Computed values

Sn3Bi2 (Immm, #71)
functional: r2SCAN+rVV10
absorptive part of the interband relative permittivity at 0.5 eV: 108
absorptive part of the interband relative permittivity at 0.75 eV: 82
absorptive part of the interband relative permittivity at 1 eV: 70
absorptive part of the interband relative permittivity at 1.25 eV: 59
absorptive part of the interband relative permittivity at 1.5 eV: 55
absorptive part of the interband relative permittivity at 2 eV: 31